According to DFT-r2SCAN, Bi₂SrBa₃S in Immm, #71 has a cell volume per atom of 43 A^3/atom. According to DFT-PBEsol, CuLuO₂ in R-3m, #166 has an electron effective mass m* of 0.65 m_e. According to DFT-r2SCAN, ZrY₅N₆ in C2/m, #12 has a cell parameter a of 5.918 Å, a cell length b of 10.25 Å, a c-axis lattice parameter of 5.915 Å, a D_calc of 6.087 g/cm³, a nearest-neighbor distance averaged over all atoms of 2.360 Å and a ∠(a, c) of the conventional cell of 109.5 degrees. At the r²SCAN+D3(BJ)-ATM level, a neutral Ga vacancy (site 4 of 4) in Ga4AlP3As2 in Cm (30-atom cell, from the pure elements) shows a formation energy of 4.7 eV. According to DFT-PBEsol, neutral Vac_Mg (site 1 of 3) in VMg₆CaO₈ in P4/mmm, #123 (32 atoms per supercell, pure elements as reference) has a formation energy of 3.8 eV. According to DFT-PBEsol, Sc2InN in Cmcm has a cell volume per atom of 16 A^3/atom. According to DFT-PBEsol, Y₂La₃ in R-3m, #166 has a softest optical mode frequency at q = 0 (negative if unstable) of 31.09 cm⁻¹. At the RS-DDH level, Fe substituting for Ag (site 2 of 2) in Ag3PSe4 in Pmn21 (1 in 12) (remark: doubtful) shows a calculated largest eigenvalue gap in the neighborhood of the Fermi level of 0.562 eV. At the mBEEF level, a (100) thin film of cobalt distannide (thickness ≈ 13 Å) shows a calculated band gap of 0.0 eV. At the DFT-HSE06 level, the (110) face of L21 InPd₂Sc (4.6 Å slab) (remark: doubtful: it includes the strain energy of another functional's geometry) shows a surface formation energy of 1.2 J/m². According to SevenNet-0 (machine-learned potential), IrCs₄S₄ in C2/m, #12 (remark: not the ground state; doubtful: it relaxed to a cell whose proportions differ from the given one's by over 8%) has a cell volume per atom of 38 A^3/atom. At the DFT-r2SCAN level, Fe_Li (site 1 of 3) in TaLi₇O₆ in R3, #146 (1 out of 28) shows a cell parameter a of 5.509 Å, a c-axis lattice parameter of 14.68 Å, an average bond length at the dopant site (3 nearest neighbors) of 2.183 Å and a per-atom volume change ΔV/V0 of 0.467 %.